Computed values

Crystal	Symmetry	Case	Functional	Remark	Result	expt.
C18H12N4	P-1	(001) biaxial strain, ε∥ = +3%, ε⊥ = 0	non-SCC DFTB+LJ (tight binding)	doubtful	hole mass (harmonic mean over directions) 7.603 m_e	-
BaCrO4	I41/a	at 10 GPa	mTASK	-	hole mass (harmonic mean over directions) 2.020 m_e	-
C11H20N2O3	P1	under 4 GPa pressure	rMS-RPBEl	doubtful	hole mass (harmonic mean over directions) 3.755 m_e	-
Ca2TeF2	P-3m1	-1.5% biaxial strain in the (11-20) plane, other dimensions held	AM05	doubtful	hole mass (harmonic mean over directions) 0.610 m_e	-
Mg4Hg4S7Se	P3m1	-	DFT (PBEsol)	-	hole mass (harmonic mean over directions) 0.289 m_e	-
Y2SiWO8	I-4	-	DFT (PBEsol)	doubtful	hole mass (harmonic mean over directions) 3.593 m_e	-
C6HF5O	Cc	-	rVV10	doubtful	hole mass (harmonic mean over directions) 6.414 m_e	-
Ca2Ti2SnO8	C2/m	+3% uniaxial strain along [001]	HSE06 hybrid DFT	doubtful	hole mass (harmonic mean over directions) 2.573 m_e	-
AuCl3	P21/c	-	rev-vdW-DF2	-	hole mass (harmonic mean over directions) 1.830 m_e	-
2H-GaP	-	applied [1-100]–[11-20] shear of +2.25%	DFT (PBEsol)	-	hole mass (harmonic mean over directions) 0.260 m_e; energy relative to the unstrained cell 1.699 meV/atom; shear stress 1.201 GPa	unstrained GaP (phase not stated): hole mass = 0.6 m_e (4 K)
YIn3AlN5	R3m	-	r2SCAN meta-GGA	-	hole mass (harmonic mean over directions) 0.485 m_e; shear modulus (Hill average) 32.01 GPa; Young's modulus (Hill average) 89.27 GPa; elastic constant C11 215.4 GPa; elastic constant C12 104.8 GPa	-
Ba3SSe2	Immm	applied [001]–[100] shear of +1.5%	DFT (PBEsol)	-	hole mass (harmonic mean over directions) 0.484 m_e; energy relative to the unstrained cell 0.981 meV/atom; shear stress 0.616 GPa	-
Cs2SiH6	Fm-3m	-	GAM	-	hole mass (harmonic mean over directions) 1.978 m_e; shear modulus (Hill average) 7.97 GPa; Young's modulus (Hill average) 20.53 GPa; elastic constant C11 27.03 GPa; elastic constant C12 10.57 GPa	-
Ca3In2O5Se	P4/mmm	-	DFT-LDA	doubtful	hole mass (harmonic mean over directions) 0.896 m_e	-
SrPb5Te6	C2/m	-	mBJ	doubtful	hole mass (harmonic mean over directions) 0.368 m_e	-
Mg2Hg3ZnS6	P3m1	-	DFT (PBEsol)	-	hole mass (harmonic mean over directions) 0.266 m_e	-